Ru2MnMg in R-3m by GGA-PBEsol -> C33 343.3 GPa, C44 62.44 GPa, maximum zone-centre phonon frequency ω_max of the modelled cell 369.9 cm-1, largest local spin magnetic moment μ_spin 2.368 μ_B, isotropic Poisson ratio (VRH) 0.331, longitudinal wave speed c_L in a polycrystal 5.727 km/s